YScCu2O2Se2 (space group P4mm) / MACE-MPA-0 (machine-learned potential) / elastic stiffness constant C11: 142.3 GPa / elastic stiffness constant C12: 30.31 GPa / elastic stiffness constant C13: 37.49 GPa / elastic stiffness constant C33: 81.53 GPa / elastic stiffness constant C44: -31.65 GPa
face-centered cubic tantalum / PET-MAD-S 1.6 (machine-learned potential) (remark: doubtful: the cell is unstable against strain in DFT) / elastic stiffness constant C11: 80.80 GPa / elastic stiffness constant C12: 203.8 GPa / elastic stiffness constant C44: 44.62 GPa
zirconium molybdenum sulfide ZrMo2S8 (space group P-3m1, #164) / rev-vdW-DF2 (remark: doubtful: the cell is unstable against strain in DFT) / elastic stiffness constant C11: 31.30 GPa / elastic stiffness constant C12: 85.03 GPa / elastic stiffness constant C13: 16.50 GPa / elastic stiffness constant C33: 21.31 GPa / elastic stiffness constant C44: -19.26 GPa
cadmium niobium oxide CdNbO3 (space group R-3, #148) / MACE-MPA-0 (machine-learned potential) / elastic stiffness constant C11: 119.6 GPa / elastic stiffness constant C12: 71.91 GPa / elastic stiffness constant C13: 40.94 GPa / elastic stiffness constant C33: 68.07 GPa / elastic stiffness constant C44: -29.90 GPa